Simulation summary

r²SCAN gives a Sc_{Sr} center (14-fold site) in hexagonal Ga₅InSr₃Ba₂ [P6̄m2] (1 in 12) a lattice parameter a of 5.855 Å, a cell length c of 10.74 Å, a mean dopant–neighbour distance over the 14 closest atoms of 3.368 Å and a ΔV_atom/V_atom of -1.751 %.
r²SCAN gives a La_{Sr} center in orthorhombic Ga₂SrTe₄ [Cccm] (25% La) a lattice parameter a of 6.787 Å, a b of 11.69 Å, a cell length c of 11.75 Å, a mean dopant–neighbour distance over the 8 closest atoms of 3.407 Å and a ΔV_atom/V_atom of -1.404 %.
r²SCAN predicts that Ba2ZnBi2 [Cmc21] has a lattice parameter a of 4.912 Å, a b of 18.38 Å and a cell length c of 8.553 Å.
PBEsol gives Au7AgSn2Sb2 [C2/m] a lattice parameter a of 5.702 Å, a b of 5.705 Å and a cell length c of 16.54 Å.
r²SCAN predicts that In substituting for Cd in CsMg2Cd2As3 [Pmmm] (1 in 8) has a lattice parameter a of 4.448 Å, a b of 4.603 Å, a cell length c of 10.84 Å, a mean dopant–neighbour distance over the 4 closest atoms of 2.726 Å and a ΔV_atom/V_atom of 0.846 %.
r²SCAN gives BaSr4Ca4 [I4/mmm] a lattice parameter a of 12.48 Å and a cell length c of 5.929 Å.
r²SCAN predicts that tetragonal Co₂CaSi₂N [I4/mmm] has a lattice parameter a of 3.712 Å and a cell length c of 11.75 Å.
r²SCAN predicts that rhombohedral Al₃Cu₃Pt [R3m] has a lattice parameter a of 2.785 Å and a cell length c of 43.12 Å.
r²SCAN predicts that Hf3Ti2N5 [I4/mmm] has a lattice parameter a of 3.128 Å, a cell length c of 22.26 Å, a crystal density of 10.70 g/cm3, an average nearest-neighbour interatomic distance of 2.190 Å and a smallest interatomic separation of 2.162 Å.
r²SCAN gives a Sn_{In} center in monoclinic Al₃In₂Sb₅ [Cm] (1 in 6) a lattice parameter a of 7.745 Å, a b of 22.52 Å, a cell length c of 4.468 Å, a mean dopant–neighbour distance over the 4 closest atoms of 2.889 Å and a ΔV_atom/V_atom of 0.947 %.
PBEsol predicts that Sr substituting for Y in Y2MnGa8 [Cmmm] (1 in 6) has a lattice parameter a of 5.952 Å, a b of 5.961 Å, a cell length c of 11.15 Å, a mean dopant–neighbour distance over the 12 closest atoms of 3.021 Å and a ΔV_atom/V_atom of 1.783 %.
r²SCAN gives a Cu_{Mg} center in rhombohedral La₂MgGeO₆ [R3̄] (1 in 4) a lattice parameter a of 5.530 Å, a cell length c of 13.32 Å, a mean dopant–neighbour distance over the 6 closest atoms of 2.063 Å and a ΔV_atom/V_atom of 0.245 %.